{"compound": "indium phosphide (InP)", "system": "P–Si complex (P_In–Si_In), lowest-energy structure taken separately for each charge", "method": "r2SCAN meta-GGA", "minimum principal component of the elastic dipole tensor, charge state +2, Fermi level at the valence band maximum (positive for expansion) [eV]": -13.6, "middle eigenvalue of the elastic dipole tensor, charge state +2, EF at the valence band maximum (positive for lattice expansion) [eV]": -13.1, "highest elastic dipole principal value for the defect with charge +2, Fermi level at the top of the valence band (expansion positive) [eV]": -3.4}
{"compound": "Y on Ta's site in amorphous TaC", "system": "mean over sites", "method": "r2SCAN meta-GGA", "remark": "not checked against measurements; a learned potential made the glass; some hops end in hardly any well; sites were chosen for an easy hop of the host's atom", "migration barrier into a neighboring Ta vacancy [eV]": 0.49}